DFT results

crystal & space group & theory & remark & formation energy [eV per atom] \\
\hline
InAg2AsTe4 & I-4 & MS2 & doubtful: it includes the strain energy of another functional's geometry & -0.02 \\